bare amorphous HfO2, reaction [C6H5N]H* + Hf(NMe2)4 → [C6H5N]Hf(NMe2)3* + HNMe2 (Hf(NMe2)4 = tetrakis(dimethylamido)hafnium) at a full inhibitor layer of aniline (bound by aniline → C6H6N* + H*; 1.7 per nm²), less one molecule per cell,, 1.19 nm² cell | r2SCAN+rVV10 (remark: not checked against measurements; one patch of a glass that a learned potential made; the reference layer relaxed to a lower form) | apparent barrier (transition state vs. separated reactants): -1.92 eV | reaction barrier from the adsorbed state: 1.30 eV | ΔEr for forming the adsorbed products from the non-interacting reactants: -2.79 eV | E(separated products) − E(separated reactants): -2.05 eV